With r²SCAN+D4, we obtain for BiSbIn2O6 (Pmn2_1) (remark: doubtful: it includes the strain energy of another functional's geometry) an enthalpy of mixing ΔH_mix from the Pnma end members BiInO3 and SbInO3 of 7.827 meV atom⁻¹.